Computed values

According to DFT-PBE, PbSn₃Ge₄Si₄ (P1, #1) has an electronic density of states near the Fermi level (within about 0.4 eV) of 0.167 states/eV per atom. According to DFT (LDA), a 2D sheet of Ga₆Te₂Se₃S has a VBM depth below vacuum of 5.70 eV. At the DFT-PBEsol level, the (101̄0) surface plane of ZrS (P6₃/mmc, #194) (11.6 Å film) shows an electronic density of states near the Fermi level (within about 0.2 eV) of 0.541 states/eV per atom. At the DFT-PBE level, the (110) surface plane of vacancy-ordered double perovskite PbCs₂Cl₆ (Fm3̄m, #225) (15.3 Å film) shows a calculated E_gap of 1.35 eV. At the DFT-PBEsol level, a neutral V_Pd center in AuPd (R3̄m, #166) (under -0.5% of biaxial strain in the (0001) plane ({111} on the underlying cubic axes), 32-atom cell, Pd-rich) shows a ΔE_f of 1.40 eV. According to PBE+D3, an Ag_Si center in SiO₂ (I4₁/amd, #141) (1 in 10) (remark: doubtful: it includes the strain energy of another functional's geometry) has a ΔE_sub of 10.96 eV. According to DFT-PBEsol, a neutral V_Y center (site 1 of 2) in YSm (P6̄m2, #187) (32-atom cell) has a net magnetic moment of the simulation cell (spin only) of 0.432 Bohr magnetons and a maximum spin magnetic moment on a single atom of 6.044 Bohr magnetons. At the vdW-DF-cx level, the (112̄0) surface plane of AlLiS₂ (R3m, #160) (5.6 Å film) shows a calculated smallest direct gap of 1.949 eV. According to PW91, the (11-20) surface of delta-WN (P-6m2) (8.6 Å film) (remark: doubtful: it includes the strain energy of another functional's geometry) has an E_surf of 1.62 J/m². At the optB86b-vdW level, a (100) film of WMoSi4 (about 8 Å thick ({001} on the underlying tetragonal axes), with Ge for the outermost Si) shows a work function of 4.60 eV. At the DFT-PBEsol level, an Al_Si center (site 9 of 9) in ordered Sn₀.₂₅Si₀.₇₅ (P1, #1) (1 in 18) shows an electronic density of states near the Fermi level (within about 0.4 eV) of 0.160 states/eV per atom. According to LAK, Au substituting for Hg (next to 3 S and 1 Te) in Hg2STe (R3m) (1 in 14) has an electronic density of states near the Fermi level (within about 0.4 eV) of 0.149 states/eV per atom.